Compound  Space group  Method  Hole effective mass along [101] [m0]  Hole effective mass along [010] [m0]  mh* at 2° from [10−1] [m0]
Br₆HgRu  C2/m  r2SCAN+rVV10  0.57  1.6  13